DFT results

compound & symmetry & system & method & remark & result \\
\hline
BaRuIrGe2 & I-4m2 & - & HSE12s & - & D(E) averaged from about 0.4 eV below to about 0.4 eV above E$_{F}$ 0.323 states/eV per atom \\
MgTi$_{2}$Nb & P4/mmm & vanadium dopant on a Ti site, 1 in 16 & HISS & - & D(E) averaged from about 0.4 eV below to about 0.4 eV above E$_{F}$ 0.855 states/eV per atom \\
TiPd$_{5}$Sb & P4/mmm & point defect Pd$_{Sb}$ (q = 0), 28-atom cell & r²SCAN & - & D(E) averaged from about 0.4 eV below to about 0.4 eV above E$_{F}$ 0.268 states/eV per atom \\
Mn$_{3}$AlB$_{4}$ & Pmmm & - & optPBE-vdW & - & D(E) averaged from about 0.4 eV below to about 0.4 eV above E$_{F}$ 0.498 states/eV per atom; electron spin polarization in an energy window around E$_{F}$ 11.09 %; highest spin magnetic moment among all atomic sites 1.610 μB \\
Ti$_{4}$CrAlC$_{2}$ & P$\bar{6}$m2 & - & r2SCAN+rVV10 & - & D(E) averaged from about 0.4 eV below to about 0.4 eV above E$_{F}$ 0.518 states/eV per atom; electron spin polarization in an energy window around E$_{F}$ 16.85 %; highest spin magnetic moment among all atomic sites 3.064 μB \\
Cs$_{4}$CuNi$_{3}$As$_{4}$ & P1 & - & PBEsol & - & D(E) averaged from about 0.4 eV below to about 0.4 eV above E$_{F}$ 0.603 states/eV per atom; energy relative to the composition-weighted average of CsCuAs and CsNiAs in their C2/m forms 1.871 meV per atom \\
Rh$_{2}$Cu & P$\bar{3}$m1 & point defect Zn$_{Cu}$, 1 in 9 & AM05 & - & D(E) averaged from about 0.4 eV below to about 0.4 eV above E$_{F}$ 1.199 states/eV per atom \\
Sr$_{2}$CaCu$_{2}$ & P4/mbm & point defect Sr$_{Ca}$ (q = 0), 30-atom cell & HSE06 & - & D(E) averaged from about 0.4 eV below to about 0.4 eV above E$_{F}$ 0.535 states/eV per atom \\
MgHfPtZn & F-43m & neutral Hf-on-Pt antisite, 32-atom cell & HSE06 & - & D(E) averaged from about 0.4 eV below to about 0.4 eV above E$_{F}$ 0.489 states/eV per atom \\
Cr$_{2}$CoB$_{2}$ & P4/mbm & - & r²SCAN & - & D(E) averaged from about 0.4 eV below to about 0.4 eV above E$_{F}$ 0.557 states/eV per atom; electron spin polarization in an energy window around E$_{F}$ 44.16 %; highest spin magnetic moment among all atomic sites 1.733 μB \\
YAu4Sn & P4/mmm & neutral Sn vacancy, 24-atom cell & r2SCAN+SOC & - & D(E) averaged from about 0.4 eV below to about 0.4 eV above E$_{F}$ 0.372 states/eV per atom \\
niobium gallium carbide MAX phase & P6$_{3}$/mmc & point defect Ge$_{Ga}$, 1 in 8 & MGGAC & - & D(E) averaged from about 0.4 eV below to about 0.4 eV above E$_{F}$ 0.387 states/eV per atom \\
Ti$_{6}$C$_{5}$O & C2/m & - & HSE06 & - & D(E) averaged from about 0.4 eV below to about 0.4 eV above E$_{F}$ 0.207 states/eV per atom \\
CuGaSn$_{2}$O$_{6}$ & R3 & - & HSE06 & doubtful: the average over energy may be far from the value at the Fermi level itself, and can even change the other way & D(E) averaged from about 0.4 eV below to about 0.4 eV above E$_{F}$ 0.302 states/eV per atom \\
Mn5Si3-type Y$_{5}$Si$_{3}$ & - & point defect Bi$_{Si}$, 1 in 12 & r²SCAN & - & D(E) averaged from about 0.4 eV below to about 0.4 eV above E$_{F}$ 0.574 states/eV per atom \\
La$_{3}$Y$_{3}$PSb$_{5}$ & P1 & - & PBEsol & - & D(E) averaged from about 0.4 eV below to about 0.4 eV above E$_{F}$ 0.211 states/eV per atom; energy relative to the composition-weighted average of La$_{6}$PSb$_{5}$ and Y$_{6}$PSb$_{5}$ in their C2/m forms 11.20 meV per atom \\